r2SCAN gives an O vacancy near the interface of amorphous ZrO2 on amorphous Al2O3 (3.2 Å into the amorphous ZrO2 from interface 1, at a site bonded to 3 Zr) (remark: one site in one model; a metastable level in HSE06; the glass itself may hold the carrier; the same calculation in HSE06 missed its lab check) a defect level (+1/0) above E_V of a-ZrO2 of 3.66 eV.